| Compound | System | Functional | Remark | Result |
|---|---|---|---|---|
| a-SiO2 with a surface OH coverage of 4.1 per nm² | reaction O-H* + GaCl3 → O-GaCl2* + HCl at a full inhibitor layer of (dimethylamino)trimethylsilane (bound by SiMe3(NMe2) + H* → SiC3H9* + C2H7N; 2.8 per nm²), 1.45 nm² cell | ωB97M-V//r²SCAN+rVV10 | not checked against measurements; includes a rearrangement of the surface; one patch of a glass that a learned potential made; the slab has a lower form | E_TS − E(separated reactants) 0.07 eV; E_a from the adsorbed state 0.75 eV; shift of the transition-state energy by the inhibitor, inhibited less uninhibited surface, each at its best site 0.45 eV; final-state energy with products adsorbed, relative to reactants at infinite separation -0.17 eV; overall reaction energy, separated reactants to separated products -0.27 eV |
| clean TiN(100) surface | reaction [C3H7O]* + Ru(tmm)(CO)3 → [C3H7O]Ru(tmm)(CO)2* + CO (Ru(tmm)(CO)3 = tricarbonyl(trimethylenemethane)ruthenium) at a full inhibitor layer of isopropanol (bound by iPrOH → C3H7O* + ½ H2; 5.0 per nm²), less one molecule per cell,, 1.78 nm² cell | optB88-vdW//r²SCAN+rVV10 | not checked against measurements; from a constrained structure, not a true saddle; other bonds change too | E_TS − E(separated reactants) 3.06 eV |
| a-HfO2 with a surface OH coverage of 6.7 per nm² | reaction O-H* + HfCl4 → O-HfCl3* + HCl at a full inhibitor layer of 1-hexyne (bound by BuCCH + OH* → C6H9* + H2O; 5.0 per nm²), less one molecule per cell,, 1.19 nm² cell | ωB97M-V//r²SCAN+rVV10 | not checked against measurements; from a constrained structure, not a true saddle; one patch of a glass that a learned potential made; the true top may be higher | E_TS − E(separated reactants) -0.53 eV; E_a from the adsorbed state 0.16 eV; shift of the transition-state energy by the inhibitor, inhibited less uninhibited surface, each at its best site 1.07 eV |
| pristine W(110) | reaction HfCl4 → HfCl3* + Cl* at a full inhibitor layer of (dimethylamino)dimethyl(3,3,3-trifluoropropyl)silane (bound by SiMe2(C2H4CF3)(NMe2) → SiC6H13NF3* + CH3*; 1.3 per nm²), 1.48 nm² cell | r²SCAN+rVV10 | not checked against measurements; the inhibitors move aside, over an unknown barrier | E_TS − E(separated reactants) -1.84 eV; E_a from the adsorbed state 0.07 eV; shift of the transition-state energy by the inhibitor, inhibited less uninhibited surface, each at its best site 1.18 eV; final-state energy with products adsorbed, relative to reactants at infinite separation -1.95 eV |
| Mo native oxide, modeled as a-MoO3 with 4.1 OH/nm² | reaction Hf(NMe2)4 → Hf(NMe2)3* + NMe2* (Hf(NMe2)4 = tetrakis(dimethylamido)hafnium) at a full inhibitor layer of pyridine (bound by pyridine → C5H4N* + H*; 2.0 per nm²), 1.46 nm² cell | rev-vdW-DF2//r²SCAN+rVV10 | not checked against measurements; a surface atom is drawn up, over an unknown barrier; from a constrained structure, not a true saddle; its electronic state is in doubt; one patch of a glass that a learned potential made | E_TS − E(separated reactants) -0.76 eV; E_a from the adsorbed state 0.16 eV; shift of the transition-state energy by the inhibitor, inhibited less uninhibited surface, each at its best site 0.31 eV |
| W-terminated WC(0001), bare | reaction Hf(NMe2)4 → C8H23HfN4* + H* (by C-H scission; Hf(NMe2)4 = tetrakis(dimethylamido)hafnium) at a full inhibitor layer of aniline (bound by aniline → C6H6N* + ½ H2; 3.4 per nm²), less one molecule per cell,, 0.88 nm² cell | r²SCAN+rVV10 | not checked against measurements; the layer has a lower form | E_TS − E(separated reactants) -0.74 eV; shift of the transition-state energy by the inhibitor, inhibited less uninhibited surface, each at its best site 2.61 eV; final-state energy with products adsorbed, relative to reactants at infinite separation -1.26 eV |
| Ru(0001)-(2×2)-O (0.25 ML, hcp sites) | reaction [C6H6N]* + MoO2Cl2 → Cl* + [C6H6N]MoO2Cl* at a full inhibitor layer of aniline (bound by aniline → C6H6N* + ½ H2; 4.0 per nm²), 1.76 nm² cell | optB88-vdW//r²SCAN+rVV10 | not checked against measurements; from a constrained structure, not a true saddle | E_TS − E(separated reactants) 0.62 eV; E_a from the adsorbed state 1.39 eV |
| a-Al2O3 with a surface OH coverage of 7.2 per nm² | reaction O-H* + MoO2Cl2 → O-MoO2Cl* + HCl at a full inhibitor layer of (dimethylamino)dimethyl(3,3,3-trifluoropropyl)silane (bound by SiMe2(C2H4CF3)(NMe2) + H* → SiC5H10F3* + C2H7N; 1.8 per nm²), 1.11 nm² cell | HSE06-D3(BJ)//r²SCAN+rVV10 | not checked against measurements; from a constrained structure, not a true saddle; one patch of a glass that a learned potential made; the slab has a lower form | E_TS − E(separated reactants) 0.32 eV; E_a from the adsorbed state 0.81 eV |